Within PBEsol, GaAlP2 (P-4m2) (at 4.5 GPa) is found to have a wavenumber of the lowest-lying optical phonon at the Brillouin zone centre (negative if imaginary) of 105.7 cm^-1, a Tr(κ_L)/3 at 300 K of 50.55 W/(m K), a κ_ph(300 K) perpendicular to the c axis of 52.95 W/(m K), a lattice thermal conductivity κ_L along c at 300 K of 45.75 W/(m K) and an orientation-averaged phonon thermal conductivity at 300 K for isotopically pure material of 51.66 W/(m K).